Calculated properties

Sr$_2$Y$_2$LiAgSe$_6$ in Amm2 was studied in DFT-r2SCAN (remark: without LO-TO splitting), where its ω$_{max}$(Γ) equals 405 1/cm.
Within PET-OMat-S (machine-learned potential), HfPb$_2$GeO$_8$ in Cmm2 (remark: without LO-TO splitting) is found to have an ω$_{max}$(Γ) of 704 1/cm.
Within DFT-r2SCAN, AgGaGeSe$_4$ in I-4 (uniaxial [100] strain of +2.4%) (remark: without LO-TO splitting) is found to have an ω$_{max}$(Γ) of 271 1/cm.
Within SevenNet-l3i5 (machine-learned potential), MgScCu4 in F-43m (+1% uniaxial strain along [111]) (remark: without LO-TO splitting) is found to have an ω$_{max}$(Γ) of 303 1/cm.